- zircon-type hafnium silicate, La–Y complex (La_Hf–Y_Hf), charge 0, spin 1, about C1 symmetry, nucleus: Y with 8 O at 2.19 to 2.60 Å, part of the defect, 5.77 Å from the atom with the most spin: DD-PBE0 on HSE06 geometries (remark: the defect's images may have set the spin's place; the isotropic part lacks core polarization) A_iso(⁸⁹Y) 4.53 MHz, axial component b of the ⁸⁹Y hyperfine tensor (where A∥ = a + 2b) -0.94 MHz
- cubic boron arsenide in F-43m, O on As's site at the As core of the 30° Shockley partial, Burgers vector 1/6⟨112⟩, line along ⟨110⟩, glide plane (111), core structure: glide set, with its core atoms paired along the line, one defect per 13.5 Å of line: HSE06 on r2SCAN geometries (remark: the same calculation in r2SCAN missed its lab check in Si; includes the potential of a charged line, which depends on the cell; an electronic state is unsure) binding energy to the dislocation (positive = attractive) for a mid-gap Fermi level, charge state -1 at the core and 0 in the bulk 2.72 eV, E_b to the dislocation (q = -1, E_b > 0 attractive) 2.77 eV
- amorphous gallium-zinc oxide (2:1 Ga:Zn), O atom (bonded to 2 Ga and 1 Zn; to 2 Ga without the defect; 3.61 Å from the defect) at an O vacancy holding two H (charge +2; as one H on metal and a hydroxyl; the missing O was bonded to 2 Ga and 1 Zn; nearest metals Ga at 1.8 Å, Ga at 1.9 Å, Zn at 3.2 Å, Ga at 3.4 Å and Ga at 3.5 Å): HSE06 on r2SCAN geometries (remark: such values missed their lab check; a learned potential made the glass) ¹⁷O C_Q 6.49 MHz
- N vacancy plus H close to the interface between Al2O3 and the (0001) face of GaN, 1.5 Å from the Al2O3/Ga-face GaN(0001) interface (interface 1), on the GaN side: HSE06 hybrid DFT (remark: one site in one model; shallow levels aren't counted; the passivant doesn't stay bonded at the defect; includes a wider rearrangement of the stack; its depth differs with its charge) preferred charge state in the p-type limit (Fermi level at the GaN VBM) 4 e, stable charge state at the CBM of GaN 0.00 e
- WC in P-6m2, Sn migration by the vacancy mechanism, on C's site, paired with a vacancy of C: optB86b-vdW on r2SCAN geometries (remark: not checked against measurements; an upper bound; activation energies built on it missed their lab check) activation energy for migration within the (001) plane 3.71 eV, upper limit on the migration energy for diffusion in all three dimensions 5.42 eV, maximum saddle-point energy of the dopant-moving jumps, with the lowest dopant–vacancy pair as zero 3.17 eV
- diamond (carbon), divacancy (V2) (V_C–V_C), μ_tot(q = 0) = 2 μB, μ_tot(q = -1) = 1 μB: HISS (remark: the spin is unsure; may be a broken-symmetry spin state; this method missed its lab check) (−1/0) level relative to the valence band maximum 2.75 eV, (−1/0) level's depth below the conduction band minimum 3.26 eV
- thermal ALD of HfSi from the precursor HfCl4 with SiCl4 as second and H2 as third reactant on Si-terminated HfSi(210) (axes b < c < a), doses: 10 Pa for 2 s then 100 Pa for 10 s then 100 Pa for 10 s, with 5 s purges: a mean-field microkinetic model on optB88-vdW//rev-vdW-DF2 (worse than guessing on published processes) (remark: this model missed its lab check; some by-products' volatility is assumed; no growth of HfSi, with solid HfCl3 favoured; that may be false, as this functional puts deposition too far uphill) net Hf growth per cycle at 100 °C 0.00 atoms/nm², net Si growth per cycle at 100 °C 0.00 atoms/nm²
- monoclinic IGZO in P2/m, W–F complex (W_In–F_i), Ga and Zn ordered in rows, charge +1, spin 1/2, on the In site with 6 O at a mean 2.19 Å, about Cs symmetry, nucleus: In with 6 O at 2.12 to 2.32 Å, 3.32 Å from the atom with the most spin, mean of 2 alike: HSE06 hybrid DFT (remark: sensitive to the k-mesh; the sign means little, as η is near 1) NQCC of ¹¹⁵In 186 MHz, quadrupolar asymmetry parameter η_Q 0.92
- pristine (100) facet of TiN, one impact of a neutral 25 eV Ar atom, incident perpendicular to a 0 K slab, targeted 0.1 Å from the middle of the widest opening between the top atoms, undeflected path passing 1.40 Å from one top N atom and 1.58 Å from another, depths positive below and negative above the uppermost host atom: r2SCAN molecular dynamics (remark: one trajectory, not a mean) distance of the incident particle from the nearest target atom 37.1 fs into the simulation 1.84 angstrom, distance of the incident particle from the nearest target atom 78.8 fs into the simulation 2.42 angstrom, distance of the incident particle from the nearest target atom 101.3 fs into the simulation 2.70 angstrom, distance of the incident particle from the nearest target atom 118.1 fs into the simulation 2.80 angstrom, distance of the incident particle from the nearest target atom 149.3 fs into the simulation 3.44 angstrom, distance of the incident particle from the nearest target atom 163.5 fs into the simulation 4.08 angstrom
- HNMe2 adsorbed on Si(111), with one OH on each top Si atom, adsorbed without dissociation, 0.87/nm²: r2SCAN+rVV10 (remark: an idealized termination) energy cost of deforming the surface to its adsorbed geometry 0.33 eV, adsorbate strain energy (distortion/interaction analysis) 0.01 eV, ΔE_int of the deformed adsorbate and slab -1.20 eV, dispersion component of the adsorption energy from the nonlocal correlation functional -0.21 eV
- Ge–Si bond cleavage in GeH2F-SiH3 (a cluster model of SiGe) by F⁻ in aqueous solution, direct reaction in 1 M etchant without forming an adduct, 3 extra explicit solvent waters: ωB97M-V/SMD//B3LYP-D4 (remark: this method missed its lab check) electronic energy of the pre-reaction complex with respect to the separated reactants -26.1 kJ/mol, electronic energy of the first transition state relative to the separated reactants (Ge-F forms, Ge-O forms and Ge-Si breaks) 92.8 kJ/mol, electronic energy ΔE of the intermediate (scissile bond broken, incoming group attached to the center) with respect to the free reactants 69.8 kJ/mol, electronic energy of TS2 (H transfer) relative to the separated reactants 81.2 kJ/mol, electronic energy of the post-reactive complex measured from the reactants at infinite separation -69.7 kJ/mol
- sinoite (disilicon dinitride oxide), B–N complex (B_Si–N_O), charge +1, spin 1/2, about C1 symmetry, nucleus: N with 3 Si at 1.66 to 1.75 Å, 2.99 Å from the atom with the most spin: DD-PBE0 on HSE06 geometries a_iso(¹⁴N) 1.44 MHz, ¹⁴N anisotropic hyperfine constant b (A∥ = a + 2b) 0.80 MHz, ¹⁴N NQCC -2.18 MHz, ∫(ρ↑ − ρ↓) dV over the atom's Voronoi cell 0.012 electrons
- aqueous-phase process [Ce(C4H4O6)(H2O)6]⁺ + H2O → [Ce(C4H4O6)(OH)(H2O)6] + H⁺, ligand, in any protonation state: L-tartrate: PBE0-D3(BJ)/SMD//B3LYP-D4 with 12 explicit outer waters (remark: the same calculation in ωB97M-V/SMD missed its lab check; the method's mean absolute error on like measurements is 2.2 log units) pK_a at 25 °C 5.5
- F at the coincidence-site interface formed by Cu(111) and 3C-SiC(-1-1-1) with C termination, one impurity atom per 0.72 nm², near-coincidence match of 13:9 surface cells, in-plane rotation 13.9°, misfit accommodated by straining SiC -1.4% and -1.4%: RPBE (remark: the same calculation in r2SCAN missed its lab check; an idealized interface, with no sites tried inside the SiC; includes a transfer of charge that parted faces wouldn't have) ΔW_sep per solute atom (Rice-Wang), solute on the SiC fracture surface, negative for embrittlement -2.03 eV
- cubic Al-La compound Al2La in Fd-3m, randomly placed Al atoms on La sites, La-site fraction 18%, overall site fraction 5.9/100, no phonons, direction-averaged: PBEsol + Kubo-Greenwood ρ_res 91.7 μΩ-cm, residual electrical resistivity normalized by defect concentration 16 μΩ cm per % of sites
- reaction Al(CH3)3* → Al(CH3)2* + CH3* on Al/Sc-terminated Al3Sc(111) precovered with 2.5 Me-amd per nm², 2.03 nm² cell, Me-amd: N,N'-dimethylacetamidinate: rev-vdW-DF2 (remark: the barrier may be too high, as the path starts above the reactants' lowest state; the surface itself rearranges; the layer rearranges into a higher form than its reference, and a lower one may exist) TS Al···C distance (bond cleavage) 2.57 angstrom, imaginary frequency of the transition state (magnitude, rigid slab) 133 1/cm, Q_ads^TS (Bader, net) -1.00 e, ΔE_ZPE‡ for the forward reaction 0.02 eV